DFT results

r2SCAN + T-matrix and Boltzmann transport predicts that substitutional Sn in diamond (carbon) (uncharged) (remark: this method missed its lab check) has a lattice thermal conductivity at 300 K (1e17 defects/cm³) of 2310 W/(m K), a lattice thermal conductivity at 300 K (1e18 defects/cm³) of 2130 W/(m K), a lattice thermal conductivity at 300 K (1e19 defects/cm³) of 1430 W/(m K) and a lattice thermal conductivity at 300 K (1e20 defects/cm³) of 456 W/(m K). r2SCAN + T-matrix and Boltzmann transport predicts that a substitutional Ir impurity at the Si site in zinc-blende silicon carbide (defect charge +1, concentration 1e20 cm⁻³, carrier-phonon scattering not included) (remark: this method missed its lab check on dopants that give free carriers; the defect's scattering is probably a little low) has a lattice thermal conductivity at 300 K (free paths limited by boundaries to 20 nm) of 30.5 W/(m K), a lattice thermal conductivity at 300 K (free paths limited by boundaries to 100 nm) of 67.5 W/(m K) and a lattice thermal conductivity at 300 K (free paths limited by boundaries to 1000 nm) of 105 W/(m K). PBEsol (partly with r2SCAN force constants) + T-matrix and Boltzmann transport predicts that a substitutional Al impurity at the Ga site in gallium nitride (neutral charge state, defect density 1×10²⁰ cm⁻³) (remark: the same calculation in r2SCAN missed its lab check) has a lattice thermal conductivity at 300 K (perpendicular to c) of 167 W/(m K) and a lattice thermal conductivity at 300 K (along c) of 160 W/(m K). r2SCAN + T-matrix and Boltzmann transport gives a substitutional In impurity at the Hf site in monoclinic hafnium oxide (P2₁/c) (charge state -1, free-carrier scattering neglected, defect concentration 1 × 10²⁰ cm⁻³, directionally averaged) (remark: this method missed its lab check on dopants that give free carriers; the defect's scattering is probably a little low; the host's anharmonic force constants fit less well than usual) a lattice thermal conductivity at 300 K (with only the defect's force-constant change) of 12.3 W/(m K). HSE06 (partly with r2SCAN force constants) + T-matrix and Boltzmann transport predicts that interstitial N in sapphire (alumina) (charge state -3, free-carrier scattering neglected, directionally averaged) (remark: the same calculation in r2SCAN missed its lab check on dopants that give free carriers; the defect's scattering is probably a little low) has a lattice thermal conductivity at 300 K (1e17 defects/cm³) of 37.3 W/(m K), a lattice thermal conductivity at 300 K (1e18 defects/cm³) of 37.1 W/(m K), a lattice thermal conductivity at 300 K (1e19 defects/cm³) of 35.5 W/(m K), a lattice thermal conductivity at 300 K (1e20 defects/cm³) of 26.9 W/(m K) and a lattice thermal conductivity at 300 K (1e21 defects/cm³) of 14.3 W/(m K). r2SCAN + T-matrix and Boltzmann transport gives a substitutional F impurity at the As site in aluminum arsenide (neutral, F relaxed off-center, resembling a vacancy-interstitial pair) (remark: this method missed its lab check) a lattice thermal conductivity at 300 K (1e17 defects/cm³) of 100 W/(m K), a lattice thermal conductivity at 300 K (1e18 defects/cm³) of 95.7 W/(m K), a lattice thermal conductivity at 300 K (1e19 defects/cm³) of 71.0 W/(m K), a lattice thermal conductivity at 300 K (1e20 defects/cm³) of 30.3 W/(m K) and a lattice thermal conductivity at 300 K (1e21 defects/cm³) of 10.4 W/(m K). r2SCAN + T-matrix and Boltzmann transport predicts that a substitutional B impurity at the Mg site in magnesium oxide (charge state -1, off-center B, free-carrier scattering neglected, defect concentration 1×10²⁰ cm⁻³) (remark: this method missed its lab check on dopants that give free carriers; the defect's scattering is probably a little low) has a lattice thermal conductivity at 300 K (free paths limited by boundaries to 20 nm) of 15.1 W/(m K), a lattice thermal conductivity at 300 K (free paths limited by boundaries to 100 nm) of 22.1 W/(m K) and a lattice thermal conductivity at 300 K (free paths limited by boundaries to 1000 nm) of 28.9 W/(m K). r2SCAN + T-matrix and Boltzmann transport gives a substitutional Se impurity at the P site in indium phosphide (defect charge +1, concentration 1e20 cm⁻³, carrier-phonon scattering not included) (remark: this method missed its lab check on dopants that give free carriers) a lattice thermal conductivity at 300 K (with only the defect's mass change) of 46.5 W/(m K). r2SCAN + T-matrix and Boltzmann transport predicts that interstitial Fe in cubic indium oxide (q = +2, 4 unpaired spins, without phonon-carrier scattering) (remark: this method missed its lab check on dopants that give free carriers; the defect's scattering is probably a little low; leaves out scattering by the defect's spin or reorientation; may not be converged in the phonon mesh; rough, as it's largely extrapolated to long waves; rough, as an atom is too loosely held to be harmonic) has a lattice thermal conductivity at 300 K (1e21 defects/cm³) of 3.55 W/(m K). HSE06 (partly with r2SCAN force constants) + T-matrix and Boltzmann transport predicts that interstitial Si in c-boron nitride (uncharged) (remark: the same calculation in r2SCAN missed its lab check; from a small supercell, whose images affect the defect strongly) has a lattice thermal conductivity at 300 K (1e17 defects/cm³) of 900 W/(m K), a lattice thermal conductivity at 300 K (1e18 defects/cm³) of 856 W/(m K), a lattice thermal conductivity at 300 K (1e19 defects/cm³) of 625 W/(m K) and a lattice thermal conductivity at 300 K (1e20 defects/cm³) of 246 W/(m K). HSE06 (partly with r2SCAN force constants) + T-matrix and Boltzmann transport predicts that a substitutional Fe impurity at the Ge site in zinc-blende Ge₀.₅Si₀.₅ (ordered structure, neutral charge state, defect concentration 1×10²⁰ cm⁻³) (remark: the same calculation in r2SCAN missed its lab check; from a small supercell, whose images affect the defect strongly; the real, disordered material conducts heat much less well) has a lattice thermal conductivity at 300 K (with only the defect's mass change) of 122 W/(m K) and a lattice thermal conductivity at 300 K (with only the defect's force-constant change) of 81.8 W/(m K). PBEsol (partly with r2SCAN force constants) + T-matrix and Boltzmann transport gives a substitutional Sb impurity at the Al site in aluminum nitride (isotropic average, with 1e20 neutral defects per cm³) (remark: the same calculation in r2SCAN missed its lab check) a lattice thermal conductivity at 300 K (free paths limited by boundaries to 20 nm) of 26.1 W/(m K), a lattice thermal conductivity at 300 K (free paths limited by boundaries to 100 nm) of 49.5 W/(m K) and a lattice thermal conductivity at 300 K (free paths limited by boundaries to 1000 nm) of 68.7 W/(m K). HSE06 (partly with r2SCAN force constants) + T-matrix and Boltzmann transport predicts that a substitutional P impurity at the Ga site in gallium arsenide (q = +2, without phonon-carrier scattering) (remark: the same calculation in r2SCAN missed its lab check on dopants that give free carriers; the defect's scattering is probably a little low) has a lattice thermal conductivity at 300 K (1e17 defects/cm³) of 46.2 W/(m K), a lattice thermal conductivity at 300 K (1e18 defects/cm³) of 46.0 W/(m K), a lattice thermal conductivity at 300 K (1e19 defects/cm³) of 44.2 W/(m K), a lattice thermal conductivity at 300 K (1e20 defects/cm³) of 34.8 W/(m K) and a lattice thermal conductivity at 300 K (1e21 defects/cm³) of 19.1 W/(m K). HSE06 (partly with r2SCAN force constants) + T-matrix and Boltzmann transport gives a substitutional As impurity at the Zr site in monoclinic zirconia (charge state -1, free-carrier scattering neglected, defect concentration 1 × 10²⁰ cm⁻³, directionally averaged) (remark: the same calculation in r2SCAN missed its lab check on dopants that give free carriers; the defect's scattering is probably a little low; the host's anharmonic force constants fit less well than usual) a lattice thermal conductivity at 300 K (with only the defect's force-constant change) of 9.99 W/(m K). PBEsol (partly with r2SCAN force constants) + T-matrix and Boltzmann transport predicts that substitutional Rh in silicon (defect charge +1, concentration 1e20 cm⁻³, carrier-phonon scattering not included) (remark: the same calculation in r2SCAN missed its lab check on dopants that give free carriers; from a small supercell, whose images affect the defect strongly) has a lattice thermal conductivity at 300 K (with only the defect's mass change) of 70.7 W/(m K) and a lattice thermal conductivity at 300 K (with only the defect's force-constant change) of 96.5 W/(m K). PBEsol (partly with r2SCAN force constants) + T-matrix and Boltzmann transport gives V_O in zinc oxide (neutral charge state, defect density 1×10²⁰ cm⁻³) (remark: the same calculation in r2SCAN missed its lab check; a lower structure may have been missed; this charge state may not be the stable one) a lattice thermal conductivity at 300 K (perpendicular to c) of 31.3 W/(m K) and a lattice thermal conductivity at 300 K (along c) of 34.6 W/(m K). PBEsol (partly with r2SCAN force constants) + T-matrix and Boltzmann transport gives a substitutional P impurity at the O site in wurtzite beryllium oxide (charge state -1, free-carrier scattering neglected, defect concentration 1 × 10²⁰ cm⁻³, directionally averaged) (remark: the same calculation in r2SCAN missed its lab check on dopants that give free carriers; the defect's scattering is probably a little low; the change in the bonds probably reaches beyond the atoms calculated) a lattice thermal conductivity at 300 K (with only the defect's force-constant change) of 201 W/(m K). HSE06 (partly with r2SCAN force constants) + T-matrix and Boltzmann transport predicts that interstitial F in diamond-cubic Ge (Fd-3m) (charge -1, no free-carrier scattering, 1e20 defects/cm³) (remark: the same calculation in r2SCAN missed its lab check on dopants that give free carriers) has a lattice thermal conductivity at 300 K (with only the defect's force-constant change, as if it had no mass) of 55.2 W/(m K). PBEsol (partly with r2SCAN force constants) + T-matrix and Boltzmann transport predicts that Se on As's site in zinc-blende InAs (F-43m) (charge +1, no free-carrier scattering, 1e20 defects/cm³) (remark: the same calculation in r2SCAN missed its lab check on dopants that give free carriers; the defect's scattering is probably a little low; the host's gap nearly or wholly closes in this functional) has a lattice thermal conductivity at 300 K (free paths limited by boundaries to 20 nm) of 3.00 W/(m K), a lattice thermal conductivity at 300 K (free paths limited by boundaries to 100 nm) of 6.33 W/(m K) and a lattice thermal conductivity at 300 K (free paths limited by boundaries to 1000 nm) of 12.3 W/(m K). PBEsol (partly with r2SCAN force constants) + T-matrix and Boltzmann transport predicts that a substitutional Al impurity at the Si site in β-silicon nitride (charge state -1, free-carrier scattering neglected, defect concentration 1 × 10²⁰ cm⁻³, directionally averaged) (remark: the same calculation in r2SCAN missed its lab check on dopants that give free carriers; the defect's scattering is probably a little low; this method makes the pure crystal's conductivity far too high) has a lattice thermal conductivity at 300 K (free paths limited by boundaries to 20 nm) of 20.7 W/(m K), a lattice thermal conductivity at 300 K (free paths limited by boundaries to 100 nm) of 47.4 W/(m K) and a lattice thermal conductivity at 300 K (free paths limited by boundaries to 1000 nm) of 92.6 W/(m K). r2SCAN + T-matrix and Boltzmann transport gives Y on In's site in ZnInGaO4 (R3m) (ordered model, neutral, 1e20 defects/cm³) (remark: this method missed its lab check; the real, disordered material conducts heat much less well) a lattice thermal conductivity at 300 K (perpendicular to c) of 26.5 W/(m K) and a lattice thermal conductivity at 300 K (along c) of 19.4 W/(m K). PBEsol (partly with r2SCAN force constants) + T-matrix and Boltzmann transport gives C on Ga's site in beta-Ga2O3 (C2/m) (tetrahedral Ga site, charge +1, C relaxed off the site, no free-carrier scattering, averaged over directions) (remark: the same calculation in r2SCAN missed its lab check on dopants that give free carriers; the defect's scattering is probably a little low) a lattice thermal conductivity at 300 K (1e17 defects/cm³) of 17.0 W/(m K), a lattice thermal conductivity at 300 K (1e18 defects/cm³) of 16.9 W/(m K), a lattice thermal conductivity at 300 K (1e19 defects/cm³) of 16.5 W/(m K), a lattice thermal conductivity at 300 K (1e20 defects/cm³) of 13.8 W/(m K) and a lattice thermal conductivity at 300 K (1e21 defects/cm³) of 7.56 W/(m K). HSE06 (partly with r2SCAN force constants) + T-matrix and Boltzmann transport predicts that interstitial Si in gallium phosphide (defect charge +2, concentration 1e20 cm⁻³, carrier-phonon scattering not included) (remark: the same calculation in r2SCAN missed its lab check on dopants that give free carriers; the defect's scattering is probably a little low; from a small supercell, whose images affect the defect strongly) has a lattice thermal conductivity at 300 K (free paths limited by boundaries to 20 nm) of 6.09 W/(m K), a lattice thermal conductivity at 300 K (free paths limited by boundaries to 100 nm) of 13.3 W/(m K) and a lattice thermal conductivity at 300 K (free paths limited by boundaries to 1000 nm) of 30.9 W/(m K). PBEsol (partly with r2SCAN force constants) + T-matrix and Boltzmann transport gives a substitutional Al impurity at the B site in cubic boron arsenide (F-43m) (neutral charge state, defect density 1×10²⁰ cm⁻³) (remark: the same calculation in r2SCAN missed its lab check) a lattice thermal conductivity at 300 K (with only the defect's mass change) of 816 W/(m K) and a lattice thermal conductivity at 300 K (with only the defect's force-constant change) of 194 W/(m K). PBEsol (partly with r2SCAN force constants) + T-matrix and Boltzmann transport predicts that a substitutional La impurity at the B site in cubic boron phosphide (neutral, La relaxed off-center) (remark: the same calculation in r2SCAN missed its lab check; rough, as it's largely extrapolated to long waves; from a small supercell, whose images affect the defect strongly; the force constants are rough) has a lattice thermal conductivity at 300 K (1e21 defects/cm³) of 19.5 W/(m K).